Simulation summary

| formula | case | method | remark | result |
|---|---|---|---|---|
| formation of Ru(PF₃)₄* and PF₃* from Ru(PF₃)₅* on the (0001) facet of Ru already carrying 1.9 PF₃* per nm² | 1.59 nm² surface supercell | harmonic transition-state theory on RPBE//rev-vdW-DF2 | any barrier to entering the layer is left out; the saddle is mainly another motion than the bond's breaking; may be too fast, as any rise to the separated fragments isn't counted; further bonds break past the saddle | log10 γ (reaction probability per gas-phase collision with the surface, no blocking by the layer, 300 °C) -25.4 |
| the reaction SiH3OC(CH3)(CHC(CH3)(O))* → acac* + SiH3* on Ir(100) | acac: acetylacetonate | harmonic transition-state theory on optB88-vdW//rev-vdW-DF2 | the same calculation in rev-vdW-DF2 missed its lab check on barriers; the path may rise further; it probably has a faster way to split; only an estimate, as no saddle converged; a reactant or product has no intact minimum; further bonds break past the saddle | log10 of the reactive uptake coefficient per gas-surface collision at T = 300 °C 0.0 |